Simulation summary

InGaZnO4 quenched into the amorphous state at 3 K ps⁻¹, O atom (bonded to 2 In and 1 Ga; 2.83 Å from the defect) at interstitial H (charge +1; as a hydroxyl; nearest metals Ga at 2.5 Å, Ga at 2.6 Å, In at 2.6 Å, In at 2.7 Å and In at 2.7 Å) / LAK on r²SCAN geometries (remark: such values missed their lab check; a learned potential made the glass) / quadrupole coupling C_Q of ¹⁷O: 3.62 MHz